Calculated properties

the C_Ir defect 0.8 Å beneath the Si-terminated (011) surface of IrSi (off-site relaxation of C, indices for a cell with b < a < c) was studied in rev-vdW-DF2 (remark: this method missed its lab check on pure metals), where its ΔE_sub for C replacing Ir, with μ(C) = E(CH4, gas) − 2 E(H2, gas) and μ(Ir) = E(solid Ir) per atom equals 3.93 eV. hcp Ru(10-10) with a flat, clean surface (cut with its top layer 1.56 Å above the next, primitive surface cell) was studied in LAK + Boltzmann transport (remark: the same calculation in r2SCAN missed its lab check), where its degree of diffuse electron scattering, 1 - p (0 when purely specular) equals 0.296, its current-direction-averaged slope of film resistivity versus inverse thickness per surface, thick-film limit equals 2.00 μΩ cm nm, its (ρ_film − ρ_0)·t/2 for a thick film with two identical surfaces, j ∥ [1-210] equals 2.39 μΩ cm nm, its (ρ_film − ρ_0)·t/2 for a thick film with two identical surfaces, j ∥ [0001] equals 1.61 μΩ cm nm, its fraction of drift momentum lost in electron scattering, 1 - p, before relaxation (0 if specular) equals 0.257 and its fully diffuse value of one surface's contribution to (ρ − ρ_0)d in a thick film equals 6.76 μΩ cm nm. the product complex of the vapor-phase ligand redistribution TiBr4 + AlI3 → TiBr3I + AlBrI2 (singlet state) was studied in ωB97M-V//ωB97X-D3(BJ) (remark: not checked against measurements), where its H_rel (298 K, separated reactants as zero) equals -42.5 kJ/mol. (2,4-dimethylpentadienyl)(ethylcyclopentadienyl)ruthenium adsorbed on bare monoclinic WO3(001) (coverage 0.92 × 10¹⁴ cm⁻², molecular state) was studied in rev-vdW-DF2//r2SCAN+rVV10 (remark: not checked against measurements; the gap nearly closes, so it's sensitive to the cell and method), where its electronic adsorption energy ΔE_ads, exothermic negative equals -1.30 eV. Within rev-vdW-DF2, the band of the Hf-N stretch of N bonded to two C and Hf (mixed with the skeletal bend at N bonded to two C and Hf; the lower in wavenumber of 2 such; one mode per cell) at the reacting site before the step O-H* + O-Hf(C5H5)(NMe2)2* → (O)2Hf(C5H5)(NMe2)* + HNMe2 (earlier: HfCp(NMe2)3 binds at O-H and loses NMe2 as HNMe2) on amorphous SiO2 with 4.1 OH per nm² (1.5 nm² cell) (remark: not checked against measurements; one small patch, and a learned potential made the glass) is found to have a per-cell infrared absorption intensity for light polarized normal to the surface of 1.7 km/mol. Within r2SCAN+rVV10 on rescaled r2SCAN geometries, I trapped at a vacancy in W (space group Im-3m) (vacancies in equilibrium, under 1 bar each of HI and H2, if no compound forms) (remark: not checked against measurements) is found to have a log₁₀ solubility of I (I/host atomic ratio) at 100 °C of -74.4, a log₁₀ solubility of I (I/host atomic ratio) at 400 °C of -43.6 and a log₁₀ solubility of I (I/host atomic ratio) at 800 °C of -29.3. Y/Nb co-doped tetragonal HfO2 (P42/nmc) with 12.5% Y and 12.5% Nb on the cation sites (zero stress, one Hf24Y4Nb4O64 special quasirandom structure (SQS)) was studied in PBEsol (remark: the same calculation in r2SCAN+rVV10 missed its lab check), where its E − E_Pca2_1 equals 9.9 meV per formula unit. Cleavage through a sheet of interstitial H in the (111) plane of Pt (space group Fm-3m) (3.72 H per nm² or 1 per 4 primitive cells of the plane, neutral cell, cut between atomic planes 2.27 Å apart) was studied in r2SCAN (remark: not checked against measurements; a lower, probably false magnetic state was set aside), where its rigid ΔW_sep per H atom (doped minus pure crystal) equals -1.02 eV, its maximum traction under rigid separation equals 22.5 GPa and its relative change in peak traction with respect to the pure crystal equals -17.4 %. the Si vacancy on Lu/Si-terminated CrB-type LuSi(001) (ideal cut) was studied in RPBE (remark: the same calculation in r2SCAN missed its lab check on pure metals' adatoms; this ideal face wouldn't be stable in equilibrium), where its E_m (∥ [100]) equals 1.17 eV, its effective diffusion barrier along [100], formation energy plus migration barrier, stoichiometric crystal at 300 °C equals 2.09 eV, its E_m (⊥ [100]) equals 2.03 eV and its Arrhenius activation energy for diffusion (formation + migration) at right angles to [100], stoichiometric material at 300 °C equals 2.95 eV. Within r2SCAN+rVV10, the reaction GaCl2* + F* → Ga vacancy + GaFCl2(g) at a top Ga atom (originally bonded to 5 F) on amorphous GaF3 (1.39 nm² cell) (remark: not checked against measurements; a state may be metastable; one site of one small amorphous model) is found to have an energy required for desorption of the etch product of 2.78 eV. The molybdenum interstitial in B20 ruthenium monosilicide was studied in r2SCAN with HSE06 band edges (remark: a lower state may be missing; a further charge may be stable; this method missed its lab check), where its lowest charge state that is stable equals 0.00 e. Within LC-ωPBE-D3(BJ)/SMD//B3LYP-D4, HF attack on a GeH(OH)2-SiH3 cluster representing SiGe with Ge–Si bond rupture in aqueous medium (extra explicit waters: 3, etchant: 1 M, mechanism: associative, path: alternative to the lowest found) (remark: this method missed its lab check; ωB97M-V's barriers for Ge and SiGe are far above those from measured etch rates) is found to have a Δ‡G at 25 °C (greatest increase from the reactants or any preceding local minimum) of 175.7 kJ/mol.